According to DFT-LDA, HfNi₅ (Cmmm, no. 65) (under biaxial strain of +3% in the (100) plane, other dimensions fixed) has a theoretical band gap of 0.00 eV.